Calculated properties

Q: What does TM give for a substitutional sodium impurity at the titanium site (8-fold site) in hexagonal Ti5Ge3 [P6_3/mcm, hexagonal] (1 in 20) (remark: doubtful: it includes the strain energy of another functional's geometry)?
A: The substitutional energy is 3.08 eV.

Q: What does DFT (LDA) give for D019 Ti3In [P63/mmc]?
A: The N(E) within ~0.4 eV of EF is 1.324 states/eV per atom.

Task: estimate the N12 result for a (11-20)-oriented surface of hexagonal LaPtAs [P-6m2, hexagonal] (10.8 Å film).
Answer: work function φ 3.31 eV

Q: What does HSEsol give for the (010) surface of Ca6AgGa5 [Cmmm] (23.0 Å film) (remark: doubtful: it includes the strain energy of another functional's geometry)?
A: The surface energy is 0.82 J m-2.

Q: What does r2SCAN+D3(BJ)-ATM give for a substitutional scandium impurity at the barium site (12-fold site) in monoclinic Ba2Nb2O7 [P2_1, monoclinic] (1 in 8)?
A: The theoretical largest energy gap near the Fermi level is 2.840 eV and the theoretical occupied-unoccupied gap is 0.000 eV.

Task: estimate the r2SCAN+rVV10 result for a (100)-oriented surface of tetragonal Ag2TeI4 [I4/m, tetragonal] (12.0 Å film).
Answer: electron affinity 5.06 eV

Task: estimate the DFT-r2SCAN result for orthorhombic Sc3Au3Zn2Sn [Amm2, orthorhombic] (remark: doubtful: the cell and its end members may not have kept one structure).
Answer: ΔE_mix vs. P-62m ScAuSn and P-62m ScAuZn -37.31 meV per atom

Task: estimate the LAK result for a (10-10)-oriented surface of hexagonal Ti3Al [P6_3/mmc, hexagonal] (4.9 Å film).
Answer: work function φ 3.72 eV